We ran optB88-vdW//r²SCAN+rVV10 on H2 adsorbed on a full inhibitor layer of 1,3-dimethylimidazol-2-ylidene (bound by IMe → C5H7N2* + ½ H2; 3.4 per nm²) on clean TiN(100) surface (1.78 nm² supercell) (remark: r2SCAN+rVV10 missed its lab check on layers' densities and losses) and found that its molecular adsorption energy (negative if bound) is -0.10 eV.